HSE06 on r2SCAN geometries run on an extra Ag atom in fluorosilicate glass (SiOF) with 7% F, charge +1, mean over cells (remark: not checked against measurements; the glass is a bond-switching model) finished: energy barrier to migrate 10 Å from the most stable site = 0.51 eV
DD-PBE0 on r2SCAN geometries run on an extra Sn atom in amorphous ZrO2, charge +4, mean over cells (remark: not checked against measurements; a learned potential made the glass; a saddle is unconfirmed; a lower path may be missing) finished: energy barrier to migrate 10 Å from the most stable site = 4.71 eV
HSE06 on r2SCAN geometries run on an extra Zn atom in amorphous Na2Si2O5, charge +2, mean over cells (remark: not checked against measurements; a learned potential made the glass; a lower path may be missing) finished: energy barrier to migrate 10 Å from the most stable site = 1.81 eV
HSE06 on r2SCAN geometries run on excess Rh atom in non-crystalline Ge2As3Se5, charge +1, mean over cells (remark: not checked against measurements; a learned potential made the glass; the guest binds to a flaw of the glass in some cells; may be too low, as a lower state was found; a lower path may be missing) finished: energy barrier to migrate 10 Å from the most stable site = 1.87 eV
DD-PBE0 on r2SCAN geometries run on excess Ta atom in non-crystalline Si2N2O, charge 0, mean over cells (remark: not checked against measurements; a learned potential made the glass; a lower path may be missing; a saddle is unconfirmed; the guest binds to a flaw of the glass in some cells) finished: energy barrier to migrate 10 Å from the most stable site = 5.53 eV
HSE06 on r2SCAN geometries run on extra La atom in low-density amorphous SiO2, charge +1, mean over cells (remark: not checked against measurements; the glass is a bond-switching model; a lower path may be missing; charge or spin leaves the guest in some cells) finished: energy barrier to migrate 10 Å from the most stable site = 2.88 eV
DD-PBE0 on r2SCAN geometries run on excess Ni atom in non-crystalline Y2O3, charge +1, mean over cells (remark: not checked against measurements; a learned potential made the glass; a lower path may be missing) finished: energy barrier to migrate 10 Å from the most stable site = 2.44 eV
r2SCAN+rVV10 on r2SCAN geometries run on an extra Ti atom in amorphous HfAl2O5, charge +4, mean over cells (remark: not checked against measurements; a learned potential made the glass; a lower path may be missing) finished: energy barrier to migrate 10 Å from the most stable site = 4.95 eV